Computed values

Cu₃Ni₂AgIn₂ in R3m | r²SCAN | formation energy: 0.1 eV/atom
ZnPtSn in F4̄3m | r²SCAN+rVV10 | formation energy: -0.5 eV/atom